Computed values

[r2SCAN] PtPd2Co2 (space group I4/mmm, tetragonal): crystal density = 12.86 g/cm³, E_coh per atom = 4.73 eV/atom, density of states at the Fermi level = 0.678 per eV per atom
[r2SCANh] La9Ta2PoO21 (space group P1): computed band gap Eg = 3.36 eV
[r2SCAN] TiPdCl6 (space group C2, monoclinic): mean atomic volume = 35.0 Å^3/atom
[r2SCAN] Na2GaAlSe4 (space group I-42m), (110) surface: specific surface energy = 0.18 J/m^2
[r2SCAN] RuTiTe (space group F-43m, cubic), (110) face (remark: on (110), next to Ru and Ti): E_ads(dissociated CH4, adjacent fragments, r2SCAN) = -0.24 eV
[LDA against the same structure relaxed again] PaAl3 (space group Pm-3m), compare: structure: LDA energy relative to the lower-energy structure reported for its trial = 15 meV/atom
[r2SCAN] CuSi2P3 (space group Cc, monoclinic): magnetization M = 0.00 μB/atom
[r2SCAN] GeTa2V7S18 (space group P-3m1, trigonal): ΔHf = -1.03 eV/atom